* reaction HCOOH* → HCO* + OH* on Ru(10-15) precovered with 1.8 acac per nm², 1.69 nm² cell, acac: acetylacetonate: harmonic transition-state theory on RPBE//rev-vdW-DF2 base-10 logarithm of the forward reaction rate constant in s⁻¹ at 200 °C 9.1, base-10 logarithm of the forward reaction rate constant in s⁻¹ at 300 °C 9.9, base-10 logarithm of the forward reaction rate constant in s⁻¹ at 400 °C 10.4, log10 of the reverse rate constant in s⁻¹ at 300 °C, per site at unit coverages -0.3
* Rh (space group Fm-3m), iridium atoms randomly occupying rhodium lattice sites, concentration of 25.0 per 100 host sites: DFT-PBEsol root mean square deviation (RMSD) of atomic positions from the lattice sites 0.01 Å, maximum principal strain of any cell against the equal-volume ideal crystal, uncertainty up to 2 percentage points 0.1 %